{"compound": "aqueous reaction HF + H6F2O4Si4 (SMILES F[Si]1(F)O[SiH2]O[SiH2]O[SiH2]O1) → SiF3(OSiH2OSiH2OSiH2OH)", "system": "un-ionized molecules at 1 M in pure water, without explicit solvation", "method": "ωB97M-V/C-PCM//B3LYP-D4", "remark": "checked against only a few measurements", "change in Gibbs energy on reaction at 25 °C [kJ mol⁻¹]": 12.9}
{"compound": "process HF + Si(OH)2(NH2)(NHSiH3) → SiH3(NH2) + SiF(OH)2(NH2) in the aqueous phase", "system": "un-ionized molecules at 1 M in pure water, without explicit solvation", "method": "PBE0-D3(BJ)/SMD//B3LYP-D4", "remark": "checked against only a few measurements; the continuum hydrates HF too weakly", "change in Gibbs energy on reaction at 25 °C [kJ mol⁻¹]": -72.2}
{"compound": "the aqueous reaction HCl + Hf(NH2)3(NHHf(NH2)3) → HfCl(NH2)3 + Hf(NH2)4", "system": "undissociated molecules at 1 mol/L in pure water, no explicit solvent", "method": "ωB97M-V/SMD//B3LYP-D4", "remark": "checked against only a few measurements", "change in Gibbs energy on reaction at 25 °C [kJ mol⁻¹]": -109.9, "electronic energy difference ΔEel (products minus reactants) [kJ mol⁻¹]": -104.9}
{"compound": "Si(OH)3(OSi(OH)3) → Si(OH)3(OC(O)(CH3)) step in water (CH3COOH consumed, Si(OH)4 produced)", "system": "un-ionized molecules at 1 M in pure water, without explicit solvation", "method": "ωB97M-V/SMD//B3LYP-D4", "remark": "checked against only a few measurements", "change in Gibbs energy on reaction at 25 °C [kJ mol⁻¹]": 23.3, "electronic energy difference ΔEel (products minus reactants) [kJ mol⁻¹]": 28.5}
{"compound": "the aqueous reaction H3PO4 + V(O)(OH)2(OV(O)(OH)2) → V(O)(OH)2(OP(O)(OH)2) + V(O)(OH)3", "system": "undissociated molecules at 1 mol/L in pure water, no explicit solvent", "method": "PBE0-D3(BJ)/SMD//B3LYP-D4", "remark": "checked against only a few measurements", "change in Gibbs energy on reaction at 25 °C [kJ mol⁻¹]": 7.1}
{"compound": "the aqueous reaction Br2 + Si(OH)(SiH3)3 → SiBr(OH)(SiH3)2 + SiH3Br", "system": "undissociated molecules at 1 mol/L in pure water, no explicit solvent", "method": "PBE0-D3(BJ)/SMD//B3LYP-D4", "remark": "checked against only a few measurements", "change in Gibbs energy on reaction at 25 °C [kJ mol⁻¹]": -279.0}
{"compound": "aqueous reaction H2O + H16Si10 (SMILES [SiH2]1[SiH]2[SiH2][SiH]3[SiH2][SiH]1[SiH2][SiH]([SiH2]2)[SiH2]3) → H18OSi10 (SMILES O[SiH]1[SiH2][SiH]2[SiH2][SiH]([SiH3])[SiH2][SiH]([SiH2]1)[SiH2]2)", "system": "un-ionized molecules at 1 M in pure water, without explicit solvation", "method": "ωB97M-V/C-PCM//B3LYP-D4", "remark": "checked against only a few measurements", "change in Gibbs energy on reaction at 25 °C [kJ mol⁻¹]": -22.0}
{"compound": "the aqueous reaction HF + SiH2(GeH3)2 → SiH2F(GeH3) + GeH4", "system": "undissociated molecules at 1 mol/L in pure water, no explicit solvent", "method": "ωB97M-V/SMD//B3LYP-D4", "remark": "checked against only a few measurements; the continuum hydrates HF too weakly", "change in Gibbs energy on reaction at 25 °C [kJ mol⁻¹]": -91.7, "electronic energy difference ΔEel (products minus reactants) [kJ mol⁻¹]": -83.6}
{"compound": "aqueous reaction Si(OH)2(OSiH3)(CH(CH3)2) + HF → SiF(OH)2(CH(CH3)2) + SiH3(OH)", "system": "un-ionized molecules at 1 M in pure water, without explicit solvation", "method": "ωB97M-V/SMD//B3LYP-D4", "remark": "checked against only a few measurements; the continuum hydrates HF too weakly", "change in Gibbs energy on reaction at 25 °C [kJ mol⁻¹]": -31.7, "electronic energy difference ΔEel (products minus reactants) [kJ mol⁻¹]": -26.2}
{"compound": "process SiF3(SiH3) + H2O → SiF3(OH) + SiH4 in the aqueous phase", "system": "un-ionized molecules at 1 M in pure water, without explicit solvation", "method": "ωB97M-V/C-PCM//B3LYP-D4", "remark": "checked against only a few measurements", "change in Gibbs energy on reaction at 25 °C [kJ mol⁻¹]": -124.4}
{"compound": "forward reaction of the aqueous equilibrium Si(OH)2(NH2)(N(SiH3)2) + H2O ⇌ Si(OH)3(NH2) + SiH3(NHSiH3)", "system": "un-ionized molecules at 1 M in pure water, without explicit solvation", "method": "PBE0-D3(BJ)/SMD//B3LYP-D4", "remark": "checked against only a few measurements", "change in Gibbs energy on reaction at 25 °C [kJ mol⁻¹]": -37.6}
{"compound": "the aqueous reaction HF + Si(OH)(SiH3)3 → SiF(OH)(SiH3)2 + SiH4", "system": "undissociated molecules at 1 mol/L in pure water, no explicit solvent", "method": "DLPNO-CCSD(T)/CBS//B3LYP-D4 plus ωB97M-V/SMD solvation", "remark": "checked against only a few measurements; the continuum hydrates HF too weakly", "change in Gibbs energy on reaction at 25 °C [kJ mol⁻¹]": -126.3}
{"compound": "the aqueous reaction HF + SiH2(OSiH3)2 → SiH2F(OSiH3) + SiH3(OH)", "system": "undissociated molecules at 1 mol/L in pure water, no explicit solvent", "method": "ωB97M-V/SMD//B3LYP-D4", "remark": "checked against only a few measurements; the continuum hydrates HF too weakly", "change in Gibbs energy on reaction at 25 °C [kJ mol⁻¹]": -27.2, "electronic energy difference ΔEel (products minus reactants) [kJ mol⁻¹]": -23.5}
{"compound": "process H2O2 + GeH2F(GeH3) → H2O + GeH2F(OGeH3) in the aqueous phase", "system": "un-ionized molecules at 1 M in pure water, without explicit solvation", "method": "PBE0-D3(BJ)/SMD//B3LYP-D4", "remark": "checked against only a few measurements", "change in Gibbs energy on reaction at 25 °C [kJ mol⁻¹]": -351.0}
{"compound": "process CH3C(O)OOH + SiH(SiH3)3 → CH3COOH + SiH(SiH3)2(OSiH3) in the aqueous phase", "system": "un-ionized molecules at 1 M in pure water, without explicit solvation", "method": "PBE0-D3(BJ)/SMD//B3LYP-D4", "remark": "checked against only a few measurements", "change in Gibbs energy on reaction at 25 °C [kJ mol⁻¹]": -452.6}
{"compound": "Si(NH2)3(OSiH3) + H3PO4 → Si(NH2)3(OP(O)(OH)2) + SiH3(OH) in water", "system": "un-ionized molecules at 1 M in pure water, without explicit solvation", "method": "LC-ωPBE-D3(BJ)/SMD//B3LYP-D4", "remark": "checked against only a few measurements", "change in Gibbs energy on reaction at 25 °C [kJ mol⁻¹]": -33.9}
{"compound": "the aqueous reaction CH3C(O)OOH + SiF3(SiH3) → CH3COOH + SiF3(OSiH3)", "system": "undissociated molecules at 1 mol/L in pure water, no explicit solvent", "method": "ωB97M-V/C-PCM//B3LYP-D4", "remark": "checked against only a few measurements", "change in Gibbs energy on reaction at 25 °C [kJ mol⁻¹]": -538.1}
{"compound": "process H2O + GeHF(GeH3)2 → GeH4 + GeHF(OH)(GeH3) in the aqueous phase", "system": "un-ionized molecules at 1 M in pure water, without explicit solvation", "method": "ωB97M-V/C-PCM//B3LYP-D4", "remark": "checked against only a few measurements", "change in Gibbs energy on reaction at 25 °C [kJ mol⁻¹]": -17.5}
{"compound": "process CH3C(O)OOH + SiH(OH)(SiH3)2 → CH3COOH + Si(OH)2(SiH3)2 in the aqueous phase", "system": "un-ionized molecules at 1 M in pure water, without explicit solvation", "method": "ωB97M-V/SMD//B3LYP-D4", "remark": "checked against only a few measurements", "change in Gibbs energy on reaction at 25 °C [kJ mol⁻¹]": -434.4, "electronic energy difference ΔEel (products minus reactants) [kJ mol⁻¹]": -443.9}
{"compound": "reaction of H3PO4 with Sn(OH)3(OIn(OH)2(H2O)) in aqueous solution to form P(O)(OH)2(OIn(OH)2(H2O)) and Sn(OH)4", "system": "un-ionized molecules at 1 M in pure water, without explicit solvation", "method": "r²SCAN-D4/SMD//B3LYP-D4", "remark": "checked against only a few measurements", "change in Gibbs energy on reaction at 25 °C [kJ mol⁻¹]": -43.3}
{"compound": "process H2O2 + Si(OH)4 → H2O + Si(OH)3(OOH) in the aqueous phase", "system": "un-ionized molecules at 1 M in pure water, without explicit solvation", "method": "ωB97M-V/C-PCM//B3LYP-D4", "remark": "checked against only a few measurements", "change in Gibbs energy on reaction at 25 °C [kJ mol⁻¹]": 22.8}
{"compound": "process HCl + GeF(OH)2(OSiH3) → SiH3(OH) + GeFCl(OH)2 in the aqueous phase", "system": "un-ionized molecules at 1 M in pure water, without explicit solvation", "method": "ωB97M-V/SMD//B3LYP-D4", "remark": "checked against only a few measurements", "change in Gibbs energy on reaction at 25 °C [kJ mol⁻¹]": -24.6, "electronic energy difference ΔEel (products minus reactants) [kJ mol⁻¹]": -26.6}
{"compound": "aqueous HCl + Si(OH)3(OSiF(OH)2) reaction that gives SiFCl(OH)2 + Si(OH)4", "system": "un-ionized molecules at 1 M in pure water, without explicit solvation", "method": "ωB97M-V/C-PCM//B3LYP-D4", "remark": "checked against only a few measurements", "change in Gibbs energy on reaction at 25 °C [kJ mol⁻¹]": 25.6}
{"compound": "aqueous reaction H2O + H4O4Si2 (SMILES O[Si]1(O)O[SiH2]O1) → Si(OH)3(OSiH2OH)", "system": "un-ionized molecules at 1 M in pure water, without explicit solvation", "method": "LC-ωPBE-D3(BJ)/SMD//B3LYP-D4", "remark": "checked against only a few measurements", "change in Gibbs energy on reaction at 25 °C [kJ mol⁻¹]": -82.0}